rMS-RPBEl run on MgHgS₂ (space group P3m1) finished: volume = 25.0 Å³ per atom
MACE-MPA-0 (machine-learned potential) run on Cd₅ZnS₅Te (space group P3m1) finished: volume = 26.8 Å³ per atom
PET-OMat-S (machine-learned potential) run on BaCaGeS4 (space group P21/m), -1% uniaxial strain along [100] finished: volume = 26.2 Å³ per atom
PET-MAD-S 1.6 (machine-learned potential) run on Cs2RbInF6 (space group Fm-3m) finished: volume = 21.1 Å³ per atom
PET-OMat-S (machine-learned potential) run on HfZrZn2Ga4 (space group I4/mmm), +0.5% biaxial strain in the (110) plane finished: volume = 16.9 Å³ per atom
vdW-DF-C09 run on Ga₂TaBiO₈ (space group Cmmm), at 6 GPa finished: volume = 11.3 Å³ per atom
PET-MAD-S 1.6 (machine-learned potential) run on Sc₂NaAgTe₄ (space group Ima2) finished: volume = 27.8 Å³ per atom
r2SCAN+rVV10 run on FeNb₂S₆ (space group Cm), +0.8% uniaxial strain along [010] finished: volume = 18.4 Å³ per atom
EAM (force field) run on Co₅Pd (space group P4/mmm), -1.5% biaxial strain in the (110) plane finished: volume = 11.8 Å³ per atom
PBEsol run on SrBi₃Fe₃TiO₁₂ (space group R3) (remark: doubtful) finished: volume = 11.8 Å³ per atom
PBEsol run on Co₂Pt₄Ni₃ (space group C2/m) finished: volume = 12.7 Å³ per atom
BEEF-vdW run on PdZn₇ (space group Fm3̄m) finished: volume = 15.1 Å³ per atom